oxygen interstitial defect in a-In-Ga-O, In/Ga = 1/2, Fermi energy at the conduction band edge, ½O2 reference, site relaxing to an O–O peroxide dimer in the 0 charge state, with Ga at 1.95 Å and In at 2.25 Å on one end, Ga at 1.97 Å and In at 2.30 Å on the other by DFT (r2SCAN) (remark: a learned potential made the glass; not checked against measurements, and a related check on crystals missed; one site in one model) → E_f (q = 0) 0.84 eV
CH3N(CH3)CHCN(CH3)CH3/Co(0001) by rev-vdW-DF2 (remark: this method missed its lab check) → formation energy E_f with respect to gaseous CH4, NH3 and H2 5.09 eV
N-for-O substitution in amorphous Ga-Zn oxide with 1 Ga to every 1 Zn, O site originally coordinated by Ga (1.80 Å) and two Zn (1.85, 1.96 Å), EF at the CBM, referenced to ½N2 and ½O2 by DFT (r2SCAN) (remark: a learned potential made the glass; not checked against measurements, and a related check on crystals missed; a single hole may be bound too weakly; one site in one model) → E_f (q = 0) 4.50 eV
F_O in amorphous In-Ga-Zn-O (In:Ga:Zn = 5:1:6), O site originally coordinated by Ga (1.82 Å) and two In (2.15, 2.16 Å), EF at the CBM, referenced to ½F2 and ½O2 by hybrid DFT (HSE06) (remark: a learned potential made the glass; not checked against measurements; one site in one model; may include the glass's own relaxation) → E_f (q = +1) -0.98 eV, E_f (q = -1) 1.81 eV
Cl_O in a-In2O3, O site initially coordinated by four In (2.09, 2.14, 2.21, 2.27 Å), Fermi level at the CBM, chemical potentials from ½Cl2 and ½O2 by DFT (r2SCAN) (remark: a learned potential made the glass; not checked against measurements; one site in one model; a lower form of another sort isn't counted) → E_f (q = +1) 1.58 eV
Mo(CH2CHCHCH2)2(CH2CHCHCH)/Mo(110) by r2SCAN+rVV10//rev-vdW-DF2 (remark: the same calculation in rev-vdW-DF2 missed its lab check) → formation energy, ΔE_form, using solid Mo, CH4 gas and H2 gas as references 7.98 eV
interstitial Cl in loosely packed, low-density amorphous InGaZnO4 (4.75 g/cm³), EF = E_CBM, with respect to ½Cl2, site geometry at charge -1: chloride ion, d(Cl–Zn) = 2.36 and 2.37 Å by HSE06 (relaxed in HSE06) (remark: a learned potential made the glass; not checked against measurements; one site in one model) → E_f (q = -1) -1.59 eV
O interstitial in amorphous In-Ga-Zn-O (In:Ga:Zn = 2:1:1), at a site where it rests at charge 0 as a peroxide ion, with O bonded to In at 2.25 Å, In at 2.38 Å, In at 2.43 Å, and O bonded to In at 2.27 Å, Ga at 2.34 Å, In at 2.47 Å, Fermi level at the conduction band minimum, against ½O2 by DFT (r2SCAN) (remark: a learned potential made the glass; not checked against measurements, and a related check on crystals missed; a single hole may be bound too weakly; one site in one model; includes a lasting rearrangement of the glass) → E_f (q = -1) 0.02 eV
NH2NH on Ir(111) with 13.6 preadsorbed F atoms per nm², cell cross-section 1.03 nm^2 by optB88-vdW//rev-vdW-DF2 (remark: the same calculation in rev-vdW-DF2 missed its lab check on clean surfaces) → formation energy relative to NH3(g) and H2(g) -1.01 eV, adsorption energy relative to that on the clean surface (positive = destabilized) -1.42 eV
SiHOC(CH3)(CHC(CH3)(O)) on CoSi2(110), mixed Co/Si termination by RPBE//rev-vdW-DF2 (remark: the same calculation in rev-vdW-DF2 missed its lab check) → formation energy (gas-phase reference states: CH4, H2O, SiH4, H2) 5.79 eV
O interstitial in amorphous Ga2O3, where, in charge state 0, a peroxide bond joins an O with 1.93 and 1.96 Å bonds to Ga and an O with 2.03 and 2.12 Å bonds to Ga, EF at the conduction band bottom, referenced to half the energy of O2 by hybrid DFT (HSE06) (remark: a learned potential made the glass; not checked against measurements, and a related check on crystals missed; a single hole may be bound too weakly; one site in one model; a lower form of another sort isn't counted) → E_f (q = -1) 0.08 eV
CH3N(C)CH2CH2N(CH2)CH3 adsorbed on NiAl(110) exposing both Al and Ni atoms by rev-vdW-DF2 (remark: this method missed its lab check) → formation energy E_f with respect to gaseous CH4, NH3 and H2 6.60 eV
interstitial N2 molecule in a-InGaO with In:Ga = 1:1, relative to N2 gas with EF at the conduction band minimum, for a void-adjacent site whose q = 0 configuration is molecular N2 with neither N metal-bound by DD-PBE0 (remark: a learned potential made the glass; not checked against measurements; without dispersion; one site in one model) → E_f (q = 0) 1.15 eV
CH3CNCH2 adsorbed on Al/Ir-terminated IrAl(110) by rev-vdW-DF2 (remark: this method missed its lab check) → formation energy E_f with respect to gaseous CH4, NH3 and H2 3.11 eV
H_i near the a-Al2O3/a-In3GaZn2O8 interface, 2.8 Å inside a-In3GaZn2O8 from interface 1, coordinated by 1 O (q = +1) or by 1 In and 1 Zn (q = -1), EF = EV of a-In3GaZn2O8, H2 molecule reference by hybrid DFT (HSE06) (remark: one site in one model; not checked against measurements) → E_f (q = 0) 2.28 eV, E_f (q = -1) 3.55 eV
CHCCHCCH on the Al-terminated (100) surface of RuAl by RPBE//rev-vdW-DF2 (remark: the same calculation in rev-vdW-DF2 missed its lab check) → formation energy relative to CH4(g) and H2(g) 8.11 eV
H_i near the a-Al2O3/a-InGa3Zn2O8 interface, 6.4 Å from interface 1 in a-InGa3Zn2O8, bonded to 1 O for q = +1 and to 2 Zn for q = -1, EF at the VBM of a-InGa3Zn2O8, relative to H2 molecules by HISS (remark: one site in one model; not checked against measurements) → E_f (q = +1) -3.93 eV, E_f (q = -1) 4.27 eV
SiCl2SiCl3 on tetragonal WSi2(112) with Si termination by optB88-vdW//rev-vdW-DF2 (remark: the same calculation in rev-vdW-DF2 missed its lab check; some starts fell apart, so it may be short-lived) → formation energy E_f with respect to gaseous HCl, SiH4 and H2 -5.63 eV
Al(Me-amd)Cl adsorbed on Al/Sc-terminated Al3Sc(111), Me-amd: N,N'-dimethylacetamidinate by r2SCAN+rVV10//rev-vdW-DF2 (remark: the same calculation in rev-vdW-DF2 missed its lab check) → reaction energy of formation from solid aluminum and the gases CH4, NH3, HCl and H2 1.37 eV
Ni(cyclo[CCHCHCHCH])(CH2CHCH2) adsorbed on Si-terminated NiSi2(111) by r2SCAN+rVV10//rev-vdW-DF2 (remark: the same calculation in rev-vdW-DF2 missed its lab check) → formation energy, ΔE_form, using solid Ni, CH4 gas and H2 gas as references 8.49 eV
hydrogen interstitial defect in a-In-Zn-O, In/Zn = 1/2, site-averaged, EF at the CBM, relative to ½H2 by HISS (remark: a learned potential made the glass; not checked against measurements) → E_f (q = +1) -0.69 eV
CH adsorbed on Rh(111) precovered with 3.0 CHC per nm², 1.01 nm² cell by r2SCAN+rVV10//rev-vdW-DF2 (remark: the same calculation in rev-vdW-DF2 missed its lab check on clean surfaces; the slab's lower magnetic state isn't used) → formation energy relative to CH4(g) and H2(g) 0.83 eV, adsorption energy relative to that on the clean surface (positive = destabilized) 0.23 eV
Ti(NH3)Cl4 adsorbed on TiN(100) exposing both N and Ti atoms by r2SCAN+rVV10//rev-vdW-DF2 (remark: the same calculation in rev-vdW-DF2 missed its lab check) → E_f (vs. Ti(s), HCl(g), NH3(g), H2(g)) -10.53 eV
F interstitial in amorphous In-Ga-Zn-O (In:Ga:Zn = 1:3:6), fluoride site at q = -1, bond lengths F–Zn 1.97 and 2.23 Å, F–In 2.27 Å, EF at the CBM, relative to ½F2 by HISS (remark: a learned potential made the glass; not checked against measurements; one site in one model) → E_f (q = -1) -3.74 eV